Computed values

## ordered CaRu2BSn0.5Si1.5 [I4mm]
DFT-PBEsol results
ΔE_f: -0.51 eV per atom

## HfNbTi2C4 [Cm]
SevenNet-0 (machine-learned potential) results
ΔE_f: -0.85 eV per atom

## beryllium diphosphide (BeP2) [P21/c]
DFT-HSE06 results
ΔE_f: -0.41 eV per atom

## YAlO2S [P4mm]
DFT-r2SCAN results
ΔE_f: -3.08 eV per atom